formula & space group & system & functional & remark & result & measured \\
\hline
TlSbTeO6 & P312, trigonal & under biaxial strain of -2% in the (0001) plane & r2SCAN & - & lattice strain perpendicular to the (0001) planes 1.935 % & - \\
CaLaNiCu & Amm2, orthorhombic & - & PBEsol & - & average volume per atom 22.2 A^3/atom & - \\
V4W & R-3m & - & PET-MAD-S 1.6 (machine-learned potential) & - & min. optical phonon freq. at Γ (imag. as negative) 155.6 cm-1 & - \\
NbO & Pm-3m & at 2.5 GPa & PBEsol & - & bulk resistivity at room temperature 14.1 micro-ohm cm & NbO (Pm-3m) at ambient pressure: resistivity 20 μΩ cm (300 K, approximate, NbOx with x 0.98 to 1.02) \\
CoRh3Si8 & Pm-3m, cubic & - & r2SCAN+rVV10 & - & computed electronic band gap 0.00 eV & - \\
Ba2AuP & R3m & - & PBEsol & - & elastic stiffness constant C33 46.37 GPa; elastic stiffness constant C44 17.11 GPa; ν_VRH 0.296; longitudinal wave speed cL in a polycrystal 2.827 km/s; polycrystalline shear wave velocity 1.523 km/s; Debye temperature ΘD from the average sound velocity 154.8 K & - \\
RhNiCu6 & P4/mmm, tetragonal & - & PET-OMat-S (machine-learned potential) & - & min. optical phonon freq. at Γ (imag. as negative) 116.1 cm-1 & - \\
wurtzite MgSe & P63mc & - & LDA & - & enthalpy of formation -1.25 eV atom⁻¹ & MgSe (NaCl type (B1), Fm-3m): formation enthalpy -272 kJ/mol (298 K) \\
Ca2YZn3 & P4/mmm, tetragonal & - & PET-MAD-S 1.6 (machine-learned potential) & - & min. optical phonon freq. at Γ (imag. as negative) 72.98 cm-1 & - \\
BaMn2Sb2 & I4/mmm, tetragonal & +1% [100] uniaxial strain & MS-B86bl & not the ground state & magnetic moment per atom 1.59 Bohr magnetons per atom & - \\
KNaGa2Si2 & P4mm & on the lattice of KNaAl2Si2 & LDA & - & computed electronic band gap 0.00 eV & - \\
SrMgGa4 & P-6m2 & - & AM05 & - & average volume per atom 20.6 A^3/atom & - \\
ScTa3Ag4 & I4mm, tetragonal & - & r2SCAN & - & enthalpy of formation 0.17 eV atom⁻¹ & - \\
HfAuGa & F-43m & +3% biaxial strain in the (001) plane, other dimensions held & PBEsol0 & - & computed electronic band gap 1.29 eV & - \\
CsSnSe3 & P-1 & - & rSCAN & doubtful: it includes the strain energy of another functional's geometry & enthalpy of formation -0.79 eV atom⁻¹ & - \\
magnesium oxide (MgO) & - & - & HSE06 & - & computed electronic band gap 6.63 eV & band gap 7.7 eV (approximate) \\